According to PBEsol+D3(BJ), a substitutional lead impurity at the phosphorus site in a sheet of AlLiP$_2$S$_6$ (1 out of 8) has an electron affinity of 6.1 eV.

According to r2SCAN+D4, a substitutional arsenic impurity at the tellurium site (site 1 of 3) in Cd$_5$MgTe$_6$ [#115] (1 out of 12) has a substitution energy of 1.7 eV.

According to LDA, Al$_2$Ga$_2$Mn$_3$ [#12] has a density of states within about 0.2 eV of the Fermi level of 0.573 states/eV per atom, a spin polarisation near the Fermi level of -46.99 % and a largest spin moment on one atom of 2.869 μB.

At the r2SCAN level, a neutral magnesium-on-zinc antisite defect (site 1 of 4) in Zn$_4$CdMg$_2$O$_7$ [#160] (supercell size: 42 atoms) shows a calculated widest gap near the Fermi level of 1.163 eV and a calculated gap between filled and empty levels of 1.163 eV.

At the r2SCAN+rVV10 level, Cu$_3$YP$_2$ [#164] shows a calculated band gap of 0.0 eV.

At the PET-OMat-S+D3(BJ) (machine-learned potential) level, a neutral S vacancy (4-fold site) in U2PdS4 [Fdd2] (28-atom cell, from the pure elements) shows a formation energy of 3.9 eV.

According to HSE06, the (100) surface of Cs2AsF5 [I4mm] (6.6 Å film) has an electron affinity of 1.1 eV.

According to r2SCAN+SOC, Rb2ZnAsH [P21/m] has a volume of 29 Å³/atom.

At the r2SCAN level, a neutral missing carbon atom in Sc$_8$C$_3$NS$_3$ [#166] (30-atom supercell, elemental reference states) shows a formation energy of 2.4 eV.

At the r2SCAN level, Ba$_2$SH$_2$ [#164] shows a volume of 26 Å³/atom.

At the HSE06 level, WSnS4 [Cm] shows a density of states within about 0.2 eV of the Fermi level of 0.194 states/eV per atom.

At the r2SCAN+rVV10 level, Mn substituting for Ni in ZrNiInSe3 [Cmcm] (1 in 6) (remark: doubtful: the cells may differ in a second way, such as a distortion that only some of them made, so their differences needn't come from the stated change) shows a density of states within about 0.4 eV of the Fermi level of 0.322 states/eV per atom.